Relaxed structures from a DFT study of Be on Zn's site in MgZn3Se4 (P-43m)

They can include metastable forms and reference structures, such as a clean host or a free molecule. Learned potentials proposed many of the starting structures, and made any amorphous part.

A periodic cell (BeMg6Se24Zn17), relaxed in r2SCAN:
48
Lattice="-5.7376 -5.7376 5.7376 -5.7376 5.7376 5.7376 -5.7376 0 -11.4751" pbc="T T T"
Zn -8.563 0.029 -8.607
Se -7.101 1.571 -7.301
Mg -5.749 0.037 -5.763
Zn -8.566 2.873 -5.77
Mg -11.468 -5.7 -5.708
Zn -8.653 -2.869 -5.706
Mg -11.473 -0.025 -5.709
Se -7.206 -1.456 -4.289
Se -9.99 1.479 -4.289
Se -10.115 -4.171 -4.171
Se -12.835 -1.558 -4.176
Be -11.479 -2.865 -2.87
Zn -14.304 -0.041 -2.863
Zn -8.651 -0.039 -2.877
Zn -2.87 0.002 -2.871
Zn -11.478 2.857 -2.868
Zn -5.751 2.871 -2.852
Se -10.123 -1.555 -1.561
Se -7.211 -4.263 -1.48
Se -4.271 -1.471 -1.471
Se -7.236 1.442 -1.477
Se -10.019 4.267 -1.458
Se -15.749 -1.454 -1.449
Se -12.963 1.476 -1.446
Zn -8.652 -2.87 -0.045
Mg -11.48 -0.022 -0.023
Mg -5.739 0.007 -0.001
Zn -8.608 2.859 0.002
Se -7.222 -1.481 1.438
Se -10.019 -4.259 1.473
Se -12.96 -1.446 1.483
Se -10.009 1.446 1.459
Se -4.268 1.473 1.479
Se -7.206 4.264 1.471
Zn -5.723 -2.866 2.85
Zn -11.475 2.866 2.85
Zn -14.39 0.024 2.872
Zn -8.607 -0.022 2.869
Zn -5.741 2.865 2.888
Se -7.194 -4.262 4.26
Se -9.993 -1.482 4.302
Se -4.255 -1.443 4.254
Se -7.204 1.442 4.28
Mg -11.478 0.008 5.739
Zn -8.604 2.859 5.733
Zn -8.563 -2.878 5.776
Se -9.978 1.443 7.211
Se -7.199 4.268 7.199

A periodic cell (BeMg6Se24Zn17, charge +2), relaxed in r2SCAN:
48
Lattice="-5.7376 -5.7376 5.7376 -5.7376 5.7376 5.7376 -5.7376 0 -11.4751" pbc="T T T"
Zn -8.514 0.107 -8.693
Se -7.151 1.557 -7.197
Se -9.998 4.265 -7.161
Zn -8.606 -2.607 -5.826
Mg -11.352 0.008 -5.809
Mg -5.772 0.023 -5.692
Zn -8.599 2.856 -5.665
Se -12.376 -2.047 -4.452
Se -10.575 -3.656 -4.432
Se -12.916 4.273 -4.269
Se -7.225 -1.461 -4.219
Se -10.011 1.45 -4.234
Zn -2.9 -0.09 -2.943
Zn -11.485 2.861 -2.889
Zn -8.645 -0.043 -2.823
Zn -5.69 2.816 -2.811
Be -11.486 -2.847 -2.489
Zn -14.69 0.362 -2.513
Se -4.273 -1.484 -1.473
Se -7.227 1.438 -1.467
Se -7.227 -4.261 -1.443
Se -10.101 -1.519 -1.44
Se -12.965 1.53 -1.373
Se -10.075 4.211 -1.391
Mg -0.107 0.003 -0.055
Zn -8.662 -2.886 0.046
Mg -5.719 0.009 -0.003
Zn -8.607 2.784 0.033
Mg -11.492 0 0.062
Se -7.237 -1.444 1.424
Se -4.235 1.516 1.441
Se -7.2 4.221 1.437
Se -10.019 -4.294 1.486
Se -12.926 -1.503 1.52
Se -10.011 1.437 1.507
Zn -5.755 -2.818 2.769
Zn -8.585 -0.011 2.884
Zn -11.459 2.846 2.867
Zn -5.75 2.859 2.851
Zn -14.046 -0.377 3.279
Se -7.187 -4.332 4.087
Se -4.224 -1.373 4.087
Se -9.956 -1.476 4.302
Se -7.175 1.448 4.292
Zn -8.594 -3.048 5.568
Zn -8.559 2.903 5.696
Mg -11.46 -0.024 5.758
Se -9.979 1.496 7.158

A periodic cell (BeMg6Se24Zn17, charge -2), relaxed in r2SCAN:
48
Lattice="-5.7376 -5.7376 5.7376 -5.7376 5.7376 5.7376 -5.7376 0 -11.4751" pbc="T T T"
Se -7.107 1.431 -7.33
Mg -5.766 0.001 -5.754
Mg -11.447 -5.67 -5.705
Zn -8.672 -2.889 -5.713
Mg -11.432 0.059 -5.686
Se -12.802 -1.582 -4.32
Se -7.234 -1.446 -4.264
Se -9.933 1.54 -4.332
Se -10.006 -4.236 -4.247
Zn -11.409 2.874 -2.969
Zn -5.771 -2.873 -2.895
Zn -8.745 -0.004 -2.921
Zn -2.876 -0.008 -2.857
Zn -5.754 2.826 -2.783
Be -12.102 -2.275 -2.284
Zn -13.771 -0.485 -2.319
Se -10.077 -1.536 -1.514
Se -4.293 -1.479 -1.478
Se -12.894 1.642 -1.466
Se -10.007 4.287 -1.474
Se -7.199 -4.263 -1.437
Se -7.264 1.408 -1.45
Zn -13.727 -2.215 -0.558
Mg -11.605 -0.073 -0.088
Zn -8.658 -2.884 -0.025
Mg -5.778 -0.037 0.008
Zn -8.675 2.837 -0.017
Se -10.077 1.424 1.441
Se -7.269 4.247 1.444
Se -10.041 -4.276 1.488
Se -7.263 -1.488 1.474
Se -4.312 1.448 1.465
Se -12.901 -1.45 1.628
Zn -5.71 -2.9 2.828
Zn -2.858 -0.022 2.843
Zn -14.383 0.062 2.836
Zn -8.683 -0.028 2.87
Zn -5.825 2.831 2.866
Se -4.469 4.265 4.238
Se -7.235 -4.257 4.262
Se -10.037 -1.48 4.338
Se -4.296 -1.433 4.253
Se -7.269 1.417 4.27
Zn -8.609 -2.885 5.778
Mg -11.46 0.05 5.824
Zn -8.672 2.822 5.772
Se -7.222 4.275 7.15
Se -9.957 1.435 7.277

A periodic cell (BeMg12Se48Zn35), relaxed in r2SCAN:
96
Lattice="5.7376 11.4751 5.7376 5.7376 5.7376 -11.4751 -5.7376 11.4751 -5.7376" pbc="T T T"
Se 1.366 18.773 -15.651
Zn 2.827 17.245 -14.333
Se 1.462 15.728 -12.944
Se 4.266 18.691 -12.943
Se 4.242 24.393 -12.944
Mg 0.01 11.462 -11.469
Zn 2.867 14.335 -11.472
Mg 0.002 17.235 -11.501
Zn 2.825 20.083 -11.508
Mg 5.733 22.943 -11.478
Mg 5.739 5.763 -11.443
Zn 2.915 8.604 -11.434
Mg 5.737 11.447 -11.448
Se 1.488 12.918 -9.993
Se -1.459 15.747 -10.022
Se 4.267 15.746 -10.01
Se 1.465 18.68 -10.004
Se 4.25 21.472 -10.027
Se 7.203 24.409 -10.005
Se 4.379 9.914 -9.906
Zn 2.914 5.769 -8.609
Be 5.739 8.602 -8.602
Zn 2.909 11.435 -8.598
Zn 8.561 11.443 -8.606
Zn -0.001 14.334 -8.601
Zn 5.734 14.349 -8.609
Zn 2.868 17.21 -8.611
Zn -0.001 20.076 -8.603
Zn 5.734 20.084 -8.608
Zn 2.87 22.936 -8.611
Zn 5.731 25.805 -8.608
Se 4.375 7.295 -7.295
Se 7.102 9.914 -7.3
Se 1.466 10.003 -7.207
Se -1.499 12.948 -7.184
Se 4.278 12.945 -7.203
Se 1.471 15.745 -7.205
Se 7.205 15.747 -7.208
Se 4.269 18.68 -7.203
Se 1.47 21.476 -7.205
Se 7.229 21.466 -7.188
Se 4.276 24.399 -7.207
Zn 2.909 8.609 -5.772
Mg 5.748 11.448 -5.762
Mg -0.005 11.473 -5.734
Zn -2.909 14.349 -5.701
Zn 2.874 14.342 -5.74
Zn 8.598 14.339 -5.743
Mg -0.002 17.21 -5.732
Mg 5.744 17.215 -5.733
Zn 2.865 20.075 -5.735
Zn 2.879 25.809 -5.747
Se 1.489 7.214 -4.296
Se -1.502 10.024 -4.26
Se 4.276 10.009 -4.264
Se 1.472 12.944 -4.273
Se 7.211 12.925 -4.282
Se -1.474 15.746 -4.261
Se 4.273 15.745 -4.266
Se 10.007 15.732 -4.273
Se 1.464 18.684 -4.26
Se 7.212 18.686 -4.264
Se 4.264 21.476 -4.263
Zn 2.87 5.732 -2.876
Zn -0.003 8.605 -2.881
Zn 2.869 11.474 -2.871
Zn 0 14.339 -2.876
Zn 5.76 14.346 -2.877
Zn 2.863 17.205 -2.868
Zn -0.019 20.072 -2.861
Zn 5.734 20.075 -2.866
Zn 2.859 22.94 -2.863
Se 1.464 4.269 -1.479
Se -1.461 7.19 -1.46
Se 4.269 7.201 -1.468
Se 1.465 10.009 -1.474
Se 4.283 12.947 -1.477
Se 1.466 15.738 -1.472
Se 7.241 15.76 -1.479
Se 4.264 18.677 -1.466
Se 1.45 21.486 -1.453
Zn 2.866 8.605 -0.009
Mg -0.002 11.481 -0.002
Mg 5.741 11.472 -0.001
Zn 2.872 14.338 -0.011
Mg 5.745 17.207 -0.006
Zn 2.859 20.078 -0.001
Se 1.465 7.214 1.466
Se 4.266 10.004 1.465
Se 1.473 12.948 1.468
Se 7.212 12.943 1.464
Se 4.27 15.74 1.462
Zn 2.868 11.469 2.867
Zn 5.738 14.338 2.859
Zn 2.87 17.201 2.871
Se 4.273 12.941 4.267

A periodic cell (BeMg6Se24Zn17), relaxed in HSE06:
48
Lattice="-5.7376 -5.7376 5.7376 -5.7376 5.7376 5.7376 -5.7376 0 -11.4751" pbc="T T T"
Zn -8.561 0.035 -8.606
Se -7.094 1.574 -7.304
Mg -5.751 0.036 -5.767
Zn -8.563 2.875 -5.769
Mg -11.466 -5.702 -5.705
Zn -8.652 -2.866 -5.707
Mg -11.471 -0.035 -5.707
Se -7.206 -1.451 -4.291
Se -9.995 1.476 -4.294
Se -10.124 -4.16 -4.17
Se -12.826 -1.565 -4.168
Be -11.479 -2.865 -2.866
Zn -14.3 -0.043 -2.862
Zn -8.653 -0.039 -2.877
Zn -2.869 0.005 -2.87
Zn -11.477 2.861 -2.868
Zn -5.755 2.871 -2.852
Se -10.127 -1.561 -1.57
Se -7.207 -4.267 -1.472
Se -4.273 -1.471 -1.471
Se -7.233 1.438 -1.472
Se -10.018 4.272 -1.46
Se -15.749 -1.452 -1.446
Se -12.96 1.474 -1.445
Zn -8.655 -2.868 -0.045
Mg -11.483 -0.033 -0.028
Mg -5.739 0 0
Zn -8.611 2.859 0.002
Se -7.223 -1.482 1.437
Se -10.024 -4.263 1.47
Se -12.963 -1.441 1.487
Se -10.017 1.438 1.453
Se -4.268 1.472 1.472
Se -7.205 4.266 1.47
Zn -5.722 -2.865 2.849
Zn -11.477 2.867 2.848
Zn -14.395 0.037 2.869
Zn -8.606 -0.02 2.869
Zn -5.738 2.867 2.888
Se -7.189 -4.263 4.268
Se -9.995 -1.481 4.298
Se -4.253 -1.443 4.254
Se -7.196 1.439 4.287
Mg -11.476 0.001 5.739
Zn -8.604 2.861 5.734
Zn -8.561 -2.869 5.777
Se -9.981 1.439 7.21
Se -7.198 4.271 7.199

A periodic cell (BeMg6Se24Zn17, charge +2), relaxed in HSE06 with forces of up to 0.15 eV/Å left:
48
Lattice="-5.7376 -5.7376 5.7376 -5.7376 5.7376 5.7376 -5.7376 0 -11.4751" pbc="T T T"
Zn -8.519 0.11 -8.686
Se -7.136 1.561 -7.205
Se -10.002 4.266 -7.152
Zn -8.608 -2.616 -5.824
Mg -11.354 0.006 -5.806
Mg -5.776 0.029 -5.69
Zn -8.598 2.848 -5.67
Se -12.356 -2.058 -4.46
Se -10.594 -3.653 -4.435
Se -12.911 4.285 -4.272
Se -7.225 -1.459 -4.223
Se -10.019 1.443 -4.242
Zn -2.899 -0.092 -2.935
Zn -11.488 2.859 -2.892
Zn -8.647 -0.036 -2.822
Zn -5.697 2.816 -2.807
Be -11.486 -2.843 -2.493
Zn -14.693 0.371 -2.509
Se -4.279 -1.487 -1.462
Se -7.224 1.432 -1.456
Se -7.217 -4.255 -1.433
Se -10.111 -1.521 -1.448
Se -12.952 1.525 -1.362
Se -10.089 4.216 -1.383
Mg -0.105 0.006 -0.055
Zn -8.662 -2.88 0.042
Mg -5.716 0.01 -0.003
Zn -8.612 2.786 0.035
Mg -11.487 -0.003 0.06
Se -7.227 -1.44 1.413
Se -4.244 1.512 1.441
Se -7.199 4.225 1.432
Se -10.021 -4.294 1.487
Se -12.92 -1.5 1.507
Se -10.012 1.429 1.503
Zn -5.752 -2.818 2.763
Zn -8.583 -0.015 2.882
Zn -11.459 2.844 2.865
Zn -5.749 2.864 2.853
Zn -14.043 -0.375 3.283
Se -7.176 -4.33 4.094
Se -4.236 -1.372 4.1
Se -9.962 -1.474 4.305
Se -7.167 1.439 4.29
Zn -8.598 -3.05 5.57
Zn -8.547 2.902 5.695
Mg -11.463 -0.026 5.755
Se -9.986 1.492 7.142

A periodic cell (BeMg6Se24Zn17, charge -2), relaxed in HSE06 with forces of up to 0.12 eV/Å left:
48
Lattice="-5.7376 -5.7376 5.7376 -5.7376 5.7376 5.7376 -5.7376 0 -11.4751" pbc="T T T"
Se -7.095 1.424 -7.344
Mg -5.765 0.001 -5.755
Mg -11.441 -5.662 -5.697
Zn -8.674 -2.892 -5.703
Mg -11.423 0.06 -5.674
Se -9.923 1.56 -4.356
Se -12.785 -1.592 -4.316
Se -7.237 -1.436 -4.264
Se -10.047 -4.205 -4.229
Zn -11.402 2.876 -2.975
Zn -5.779 -2.877 -2.895
Zn -8.755 0.009 -2.93
Zn -2.869 -0.012 -2.858
Zn -5.75 2.815 -2.781
Be -12.108 -2.278 -2.279
Zn -13.771 -0.487 -2.321
Se -10.086 -1.541 -1.529
Se -4.3 -1.475 -1.479
Se -12.893 1.643 -1.47
Se -10.008 4.298 -1.476
Se -7.21 -4.274 -1.439
Se -7.266 1.399 -1.442
Zn -13.738 -2.242 -0.549
Mg -11.609 -0.08 -0.096
Zn -8.665 -2.88 -0.028
Mg -5.774 -0.038 0.01
Zn -8.675 2.844 -0.016
Se -10.088 1.415 1.43
Se -7.25 4.258 1.43
Se -10.037 -4.287 1.484
Se -7.267 -1.479 1.469
Se -4.312 1.446 1.466
Se -12.899 -1.456 1.629
Zn -5.699 -2.892 2.814
Zn -2.863 -0.032 2.846
Zn -14.399 0.072 2.821
Zn -8.679 -0.015 2.873
Zn -5.828 2.826 2.869
Se -4.47 4.27 4.241
Se -7.212 -4.258 4.254
Se -10.036 -1.477 4.344
Se -4.302 -1.439 4.271
Se -7.266 1.416 4.298
Zn -8.597 -2.892 5.778
Mg -11.451 0.064 5.823
Zn -8.69 2.822 5.784
Se -7.214 4.277 7.14
Se -9.947 1.412 7.295

A periodic cell (BeMg6Se24Zn17, charge +2), relaxed in DD-RSH-CAM with forces of up to 0.23 eV/Å left:
48
Lattice="-5.7376 -5.7376 5.7376 -5.7376 5.7376 5.7376 -5.7376 0 -11.4751" pbc="T T T"
Zn -8.519 0.114 -8.687
Se -7.127 1.558 -7.206
Se -10.01 4.27 -7.138
Zn -8.608 -2.625 -5.817
Mg -11.353 -0.002 -5.804
Mg -5.775 0.032 -5.692
Zn -8.597 2.843 -5.672
Se -12.343 -2.061 -4.452
Se -10.604 -3.654 -4.427
Se -4.29 1.44 -4.257
Se -12.904 4.291 -4.274
Se -7.217 -1.449 -4.23
Se -10.024 1.433 -4.248
Zn -2.9 -0.092 -2.938
Zn -11.489 2.853 -2.89
Zn -8.647 -0.035 -2.821
Zn -5.698 2.82 -2.81
Be -11.486 -2.843 -2.482
Zn -14.677 0.354 -2.523
Se -10.122 -1.517 -1.45
Se -4.286 -1.48 -1.455
Se -7.219 1.43 -1.453
Se -7.206 -4.255 -1.423
Se -12.947 1.513 -1.356
Se -10.1 4.225 -1.382
Mg -0.107 0.009 -0.051
Zn -8.664 -2.878 0.038
Mg -5.718 0.011 -0.004
Zn -8.618 2.787 0.033
Mg -11.489 -0.007 0.058
Se -7.224 -1.432 1.404
Se -4.253 1.508 1.435
Se -7.191 4.229 1.423
Se -12.922 -1.491 1.499
Se -10.022 1.42 1.496
Zn -5.749 -2.817 2.757
Zn -8.583 -0.012 2.883
Zn -11.459 2.847 2.864
Zn -5.749 2.863 2.858
Zn -14.055 -0.358 3.274
Se -7.17 -4.335 4.096
Se -4.237 -1.371 4.104
Se -9.968 -1.467 4.313
Se -7.16 1.429 4.301
Zn -8.594 -3.045 5.575
Zn -8.546 2.903 5.695
Mg -11.461 -0.024 5.756
Se -9.983 1.483 7.134

A periodic cell (BeMg6Se24Zn17), relaxed in DD-RSH-CAM:
48
Lattice="-5.7376 -5.7376 5.7376 -5.7376 5.7376 5.7376 -5.7376 0 -11.4751" pbc="T T T"
Zn -8.559 0.039 -8.605
Se -7.084 1.576 -7.306
Se -9.995 -1.437 -7.215
Mg -5.752 0.04 -5.771
Zn -8.561 2.873 -5.771
Mg -11.465 -5.698 -5.701
Zn -8.654 -2.867 -5.705
Mg -11.47 -0.039 -5.703
Se -7.199 -1.443 -4.3
Se -9.999 1.47 -4.301
Se -12.929 4.277 -4.281
Se -10.134 -4.158 -4.168
Se -12.814 -1.567 -4.166
Be -11.479 -2.865 -2.866
Zn -14.298 -0.045 -2.863
Zn -8.656 -0.041 -2.877
Zn -2.869 0.007 -2.87
Zn -11.477 2.859 -2.868
Zn -5.755 2.872 -2.851
Se -10.139 -1.562 -1.572
Se -7.201 -4.273 -1.467
Se -4.279 -1.465 -1.465
Se -7.228 1.431 -1.468
Se -10.024 4.279 -1.455
Se -15.756 -1.443 -1.436
Se -12.956 1.468 -1.438
Zn -8.658 -2.868 -0.048
Mg -11.484 -0.037 -0.032
Mg -5.739 0 0
Zn -8.612 2.859 0.002
Se -7.218 -1.478 1.43
Se -10.025 1.428 1.444
Se -10.03 -4.268 1.464
Se -12.959 -1.435 1.481
Se -4.275 1.465 1.466
Se -7.199 4.271 1.464
Zn -5.721 -2.864 2.849
Zn -11.477 2.867 2.845
Zn -14.396 0.041 2.868
Zn -8.606 -0.019 2.869
Zn -5.737 2.867 2.891
Se -7.183 -4.268 4.274
Se -10 -1.476 4.306
Se -7.189 1.43 4.295
Mg -11.476 0.001 5.739
Zn -8.604 2.861 5.734
Zn -8.558 -2.869 5.78
Se -9.985 1.432 7.206

A periodic cell (BeMg6Se24Zn17, charge -2), relaxed in DD-RSH-CAM:
48
Lattice="-5.7376 -5.7376 5.7376 -5.7376 5.7376 5.7376 -5.7376 0 -11.4751" pbc="T T T"
Se -7.066 1.433 -7.351
Mg -5.764 0.003 -5.759
Mg -11.45 -5.648 -5.691
Zn -8.678 -2.883 -5.708
Mg -11.421 0.063 -5.674
Se -9.908 1.577 -4.387
Se -12.758 -1.591 -4.307
Se -7.228 -1.429 -4.276
Se -4.307 1.448 -4.256
Se -10.052 -4.202 -4.225
Zn -11.402 2.884 -2.986
Zn -5.78 -2.88 -2.899
Zn -8.751 0.018 -2.94
Zn -2.871 -0.021 -2.86
Zn -5.754 2.818 -2.778
Be -12.116 -2.261 -2.265
Zn -13.808 -0.469 -2.34
Se -10.098 -1.535 -1.541
Se -4.302 -1.485 -1.467
Se -12.881 1.642 -1.461
Se -10.016 4.297 -1.469
Se -7.193 -4.275 -1.423
Se -7.262 1.39 -1.44
Zn -13.785 -2.282 -0.52
Mg -11.614 -0.091 -0.104
Zn -8.672 -2.874 -0.033
Mg -5.773 -0.041 0.004
Zn -8.674 2.841 -0.018
Se -1.479 -1.45 1.395
Se -10.09 1.405 1.42
Se -7.246 4.252 1.427
Se -7.249 -1.485 1.459
Se -4.317 1.438 1.459
Se -12.897 -1.439 1.63
Zn -5.695 -2.902 2.825
Zn -14.403 0.08 2.836
Zn -8.678 -0.025 2.867
Zn -2.854 -0.018 2.853
Zn -5.826 2.822 2.87
Se -7.223 -4.265 4.258
Se -4.306 -1.421 4.266
Se -7.261 1.4 4.292
Se -4.489 4.284 4.255
Se -10.035 -1.478 4.352
Zn -8.585 -2.884 5.791
Mg -11.446 0.053 5.825
Zn -8.678 2.809 5.786
Se -9.937 1.389 7.301
